Simulation summary

When the (110) face of WPt₄ intermetallic (I4/m, No. 87) (film thickness 4.4 Å) is calculated with GGA-PBEsol, the density of states within about 0.2 eV of the Fermi energy is 1.097 states/eV per atom.
We ran PBEsol+DMFT on the (10-10) surface of Ta2NbC3 (P-3m1) (5.4 Å film) and found that its largest persistent d-electron local moment in the paramagnet is 0.020 Bohr magnetons, its max. instantaneous d moment is 1.634 Bohr magnetons and its quasiparticle mass renormalisation is 1.008.